Computed values

1. yttrium aluminum garnet (Y3Al5O12): PBEsol lowest ω_opt(Γ) (< 0 if imaginary) 116.9 1/cm
2. Cs2InH5 (P4/mmm, #123): vdW-DF3-opt1 lowest ω_opt(Γ) (< 0 if imaginary) 43.67 1/cm
3. HfTiAs (P-62m, #189): PET-OMAD-S (machine-learned potential) lowest ω_opt(Γ) (< 0 if imaginary) 90.10 1/cm
4. TaNi7 (P-6m2, #187): r2SCAN lowest ω_opt(Γ) (< 0 if imaginary) 106.5 1/cm
5. Cu7Tl (Fm-3m, #225): PBEsol lowest ω_opt(Γ) (< 0 if imaginary) 65.42 1/cm
6. Ca2LaTaO6 (R-3, #148): SOGGA lowest ω_opt(Γ) (< 0 if imaginary) 117.5 1/cm
7. CaSnTe2 (P4/mmm, #123): PBEsol lowest ω_opt(Γ) (< 0 if imaginary) 26.15 1/cm
8. U3Fe2NiAl3 (P-62m): PBEsol (remark: doubtful) lowest ω_opt(Γ) (< 0 if imaginary) -71.60 1/cm
9. Mg2SiSe4 (Fd-3m, #227): LDA lowest ω_opt(Γ) (< 0 if imaginary) 56.41 1/cm
10. HfSn2PtSe8 (P2/m, #10): PET-OMat-S+D3(BJ) (machine-learned potential) lowest ω_opt(Γ) (< 0 if imaginary) -37.59 1/cm
11. ZrTaCoSi2 (I-4m2, #119): PBEsol lowest ω_opt(Γ) (< 0 if imaginary) 103.5 1/cm
12. Hf2Ni2GaBi (P-4m2, #115): PET-OMat-S+D3(BJ) (machine-learned potential) lowest ω_opt(Γ) (< 0 if imaginary) 74.70 1/cm
13. WP4 (C2/c): SevenNet-0 (machine-learned potential) lowest ω_opt(Γ) (< 0 if imaginary) 36.38 1/cm
14. Ta8Ge (I4/mmm): PET-OMat-S (machine-learned potential) lowest ω_opt(Γ) (< 0 if imaginary) 57.66 1/cm
15. C22H14N2 (P21/c, #14), P = 3 GPa: rVV10 lowest ω_opt(Γ) (< 0 if imaginary) 52.17 1/cm
16. TaWIr6 (P-6m2, #187): MACE-MPA-0 (machine-learned potential) lowest ω_opt(Γ) (< 0 if imaginary) 101.7 1/cm
17. Sn3VN (C2/m, #12): PET-OMAD-S (machine-learned potential) lowest ω_opt(Γ) (< 0 if imaginary) 42.28 1/cm
18. CdHgZn2S4 (Pm, #6): PBEsol lowest ω_opt(Γ) (< 0 if imaginary) 32.54 1/cm
19. C15 CaPd2 (Fd-3m, #227): PBEsol lowest ω_opt(Γ) (< 0 if imaginary) 72.46 1/cm
20. BaAgPS4 (I-4, #82): PBEsol (remark: doubtful: it relaxed to a cell whose proportions differ from the given one's by over 8%) lowest ω_opt(Γ) (< 0 if imaginary) -43.97 1/cm, threshold energy for strong absorption (10 per micrometer) 3.117 eV, reflectance at 589 nm 21.34 %, 589 nm refractive index 2.717, extinction coefficient at 589 nm 0.017, 193 nm refractive index 1.893
21. Sr2AsBr (R-3m, #166): SevenNet-l3i5 (machine-learned potential) lowest ω_opt(Γ) (< 0 if imaginary) 59.35 1/cm
22. HfPd3Si4 (Pm, #6): PET-OMat-S (machine-learned potential) lowest ω_opt(Γ) (< 0 if imaginary) 72.54 1/cm
23. Cd2SnGeP2Bi2 (C2, #5): PBEsol lowest ω_opt(Γ) (< 0 if imaginary) 29.71 1/cm
24. C14H20AgF12N2O2 (P2/c, #13): SevenNet-l3i5+D3(BJ) (machine-learned potential) lowest ω_opt(Γ) (< 0 if imaginary) 17.62 1/cm
25. YNi4SnAl2 (R-3m): MACE-MPA-0 (machine-learned potential) lowest ω_opt(Γ) (< 0 if imaginary) 74.44 1/cm
26. GdPt3Ge (P4mm): PET-OMat-S (machine-learned potential) lowest ω_opt(Γ) (< 0 if imaginary) 59.93 1/cm
27. Rb2AgAuH6 (I4/mmm): WC lowest ω_opt(Γ) (< 0 if imaginary) 50.19 1/cm
28. RuCo2Ir2ZnGa2 (P4mm, #99): MACE-MPA-0 (machine-learned potential) lowest ω_opt(Γ) (< 0 if imaginary) -45.04 1/cm
29. Cs2AgSiBr5Cl (I4mm, #107): PBEsol lowest ω_opt(Γ) (< 0 if imaginary) 36.76 1/cm
30. FePd2Ni (P2/m, #10): vdW-DF-C09 lowest ω_opt(Γ) (< 0 if imaginary) 79.87 1/cm
31. Ag2CuSn (Fm-3m): SevenNet-0 (machine-learned potential) lowest ω_opt(Γ) (< 0 if imaginary) 78.75 1/cm
32. MgZnS2 (P-4m2, #115): SevenNet-l3i5 (machine-learned potential) lowest ω_opt(Γ) (< 0 if imaginary) 102.1 1/cm